Computed values

crystal	symmetry	theory	result
Co6Ge2Si	Amm2, orthorhombic	r2SCAN meta-GGA	principal component of the electric field gradient at the germanium site 10.9 ×10²¹ V/m²; EFG asymmetry parameter η at the Ge site 0.53; Ge quadrupolar coupling magnitude 51.7 MHz; highest-frequency Ge NQR line 8.41 MHz; principal component of the electric field gradient at the silicon site 2.92 ×10²¹ V/m²; EFG asymmetry parameter η at the Si site 0.14
MgCo4Si6	I-42m	r2SCAN meta-GGA	compression modulus 167 GPa
Sc2PdZn5	Cmcm, orthorhombic	r2SCAN meta-GGA	interband ε2 at 3 eV 13; interband ε2 at 5 eV 7.5
C11H11N9O3	P-1, triclinic	HSE06 hybrid DFT	calculated lowest direct bandgap 3.46 eV; calculated energy gap including spin-orbit interaction 3.43 eV
Au2AgIn	I-4m2, tetragonal	r2SCAN meta-GGA	average Bader charge of Au -0.45 e; average Bader charge of Ag 0.10 e; average Bader charge of In 0.80 e
Sc5HfIr6	Immm, orthorhombic	r2SCAN meta-GGA	electronic density of states N(EF) with SO coupling 0.53 per eV per atom; spin-orbit-corrected cohesive energy E_coh 6.45 eV atom⁻¹
NaLiTl2F8	P2/m, monoclinic	r2SCAN meta-GGA	calculated E_gap 2.8 eV
Ti2CoGe2	C2/m	r2SCAN meta-GGA	ε1 at 633 nm 2.3; imaginary part of the dielectric function at 633 nm 20